| crystal | symmetry | system | functional | electronic DOS in a window of about ±0.4 eV centered on the Fermi energy [states/eV per atom] |
|---|---|---|---|---|
| Ta₂NbGe₆ | C222, no. 21 | Si substituting for Ge (Si(Ge)) (next to 5 Ge, 3 Nb and 2 Ta), 16.7% Si | GGA-PBEsol | 0.331 |
| Zr₅Bi₃As | P6₃/mcm, no. 193 | neutral Zr-site vacancy (V(Zr)) (8-fold site), 36-atom cell | GGA-PBE | 0.597 |